tetragonal CuPN2 (#122) by PBEsol, with HSE06's band energies → relative contribution of acoustic phonons to the resistivity for conduction electrons, to the nearest 5 per cent 5 %, momentum relaxation time τ_m of electrons 160 fs, electron mobility μ_e along the most favorable axis, from full electron–phonon matrix elements 740 cm² V⁻¹ s⁻¹, absolute value of the Seebeck coefficient S at n = 10¹⁸ cm⁻³ (n-type, same model) 320 μV K⁻¹, DOS effective mass m*_d of electrons with HSE06 band energies 0.39 mₑ, relative contribution of acoustic modes to the resistivity of holes, to the nearest 5% 10 %
SrNd2O4 (Fd-3m) by PBEsol, with HSE06's band energies → relative contribution of acoustic phonons to the resistivity for conduction electrons, to the nearest 5 per cent 0.00 %, momentum relaxation time τ_m of electrons 21 fs, electron mobility μ_e along the most favorable axis, from full electron–phonon matrix elements 80 cm² V⁻¹ s⁻¹, absolute value of the Seebeck coefficient S at n = 10¹⁸ cm⁻³ (n-type, same model) 340 μV K⁻¹, DOS effective mass m*_d of electrons with HSE06 band energies 0.45 mₑ, weighted electron mobility μ(m*_DOS/m_e)^(3/2) 24 cm² V⁻¹ s⁻¹
tetragonal SnBaLi2Te4 (#121) by PBEsol, with HSE06's band energies → relative contribution of acoustic phonons to the resistivity for conduction electrons, to the nearest 5 per cent 0.00 %, momentum relaxation time τ_m of electrons 24 fs, electron mobility μ_e along the most favorable axis, from full electron–phonon matrix elements 130 cm² V⁻¹ s⁻¹, absolute value of the Seebeck coefficient S at n = 10¹⁸ cm⁻³ (n-type, same model) 340 μV K⁻¹, DOS effective mass m*_d of electrons with HSE06 band energies 0.32 mₑ, in-plane (basal) mobility of electrons in a uniaxial crystal 120 cm² V⁻¹ s⁻¹
beta-InSe (P63/mmc) by PBEsol, with HSE06's band energies → relative contribution of acoustic phonons to the resistivity for conduction electrons, to the nearest 5 per cent 5 %, momentum relaxation time τ_m of electrons 84 fs, electron mobility μ_e along the most favorable axis, from full electron–phonon matrix elements 1600 cm² V⁻¹ s⁻¹, absolute value of the Seebeck coefficient S at n = 10¹⁸ cm⁻³ (n-type, same model) 210 μV K⁻¹, DOS effective mass m*_d of electrons with HSE06 band energies 0.12 mₑ, in-plane electron mobility (ab plane) 900 cm² V⁻¹ s⁻¹
rocksaline MoMgN2 by PBEsol, with HSE06's band energies → relative contribution of acoustic phonons to the resistivity for conduction electrons, to the nearest 5 per cent 5 %, momentum relaxation time τ_m of electrons 54 fs, electron mobility μ_e along the most favorable axis, from full electron–phonon matrix elements 260 cm² V⁻¹ s⁻¹, absolute value of the Seebeck coefficient S at n = 10¹⁸ cm⁻³ (n-type, same model) 540 μV K⁻¹, DOS effective mass m*_d of electrons with HSE06 band energies 2.77 mₑ, relative contribution of acoustic modes to the resistivity of holes, to the nearest 5% 0.00 %
CdZnSe2 (P-4m2) by PBEsol, with HSE06's band energies → relative contribution of acoustic phonons to the resistivity for conduction electrons, to the nearest 5 per cent 0.00 %, momentum relaxation time τ_m of electrons 61 fs, electron mobility μ_e along the most favorable axis, from full electron–phonon matrix elements 840 cm² V⁻¹ s⁻¹, absolute value of the Seebeck coefficient S at n = 10¹⁸ cm⁻³ (n-type, same model) 210 μV K⁻¹, DOS effective mass m*_d of electrons with HSE06 band energies 0.12 mₑ, relative contribution of acoustic modes to the resistivity of holes, to the nearest 5% 5 %
tetragonal CdNdAsO (#129) by PBEsol, with HSE06's band energies → relative contribution of acoustic phonons to the resistivity for conduction electrons, to the nearest 5 per cent 0.00 %, momentum relaxation time τ_m of electrons 37 fs, electron mobility μ_e along the most favorable axis, from full electron–phonon matrix elements 290 cm² V⁻¹ s⁻¹, absolute value of the Seebeck coefficient S at n = 10¹⁸ cm⁻³ (n-type, same model) 280 μV K⁻¹, DOS effective mass m*_d of electrons with HSE06 band energies 0.24 mₑ, in-plane (basal) mobility of electrons in a uniaxial crystal 290 cm² V⁻¹ s⁻¹